Simulation summary

We ran DFT-r2SCAN on Mg3Zn3S2Te3Se (Cm) (-1% uniaxial strain along [010]) and found that its total (electronic + ionic) dielectric constant is 8.6.
We ran DFT-r2SCAN on HfNiTi2Si4 (Pm) and found that its electron-phonon coupling strength λ is 0.631 and its electron mean free path at 300 K is 2.702 nm.
We ran DFT-r2SCAN on Sr$_2$Li$_3$NaO$_4$ (Cm, #8) and found that its total (electronic + ionic) dielectric constant is 11.5.
We ran DFT-r2SCAN on Y3Ru2In (P4/mmm) and found that its density of states within about 0.2 eV of the Fermi energy is 0.505 states/eV per atom.